| Crystal | Space group | Theory | Remark | Result |
|---|---|---|---|---|
| Sr2ScNbO6 | Fm-3m | r²SCAN | - | conduction-band effective mass 0.62 mₑ |
| Sr2CuAuO4 | P4/mmm | GGA-PBEsol | without LO-TO splitting | highest-frequency Γ mode without LO–TO splitting 694 cm-1 |